{"formula": "2H-aluminum nitride", "case": "Fe_{i} defect, defect charge +3, spin magnetic moment 1 μ_B", "xc": "PBEsol", "d_Fe–N (3 nearest N) [angstrom]": 2.00, "Fe–N bond-stretching force constant (3 nearest N neighbours) [eV/Å²]": 6.2, "Fe–N distance (4th to 6th nearest N atoms) [angstrom]": 2.16, "k_stretch(Fe–N) for the 4th–6th nearest N [eV/Å²]": 1.1, "d_Fe–Al (3 nearest Al) [angstrom]": 2.22, "Fe–Al bond-stretching force constant (3 nearest Al neighbours) [eV/Å²]": 10.9}